Simulation summary

iridium (Fm-3m), Mn–Mn solute pair (both atoms on Ir lattice sites), 108-site supercell, pair separation 4.72 Å, ideal site separation 4.72 Å, 2 common host neighbors, antiparallel spins by r2SCAN (remark: not checked against measurements) → energy cost of switching to parallel (ferromagnetic) alignment of the moments 0.017 eV